{"compound": "GeIn4STe6", "space_group": "P-3m1", "system": "-1% biaxial strain in the (0001) plane", "method": "r²SCAN+rVV10", "average volume per atom [A^3/atom]": 29.2}
{"compound": "YAgSSe", "space_group": "P2_1", "system": "at a pressure of 2 GPa", "method": "DD-r²SCANH", "calculated lowest direct bandgap [eV]": 2.051}
{"compound": "Sr6ZnIn", "space_group": "Cmmm", "method": "DFT-r2SCAN", "average volume per atom [A^3/atom]": 43.5}
{"compound": "Nb3Co2Cu", "space_group": "P4/mmm", "method": "DFT-PBEsol", "elastic constant C33 [GPa]": 283.1, "elastic constant C44 [GPa]": 99.79, "polycrystalline Poisson's ratio ν (Hill average)": 0.377, "polycrystalline longitudinal sound velocity [km/s]": 5.509, "polycrystalline transverse sound velocity [km/s]": 2.445, "Debye temperature from elastic constants [K]": 341.6}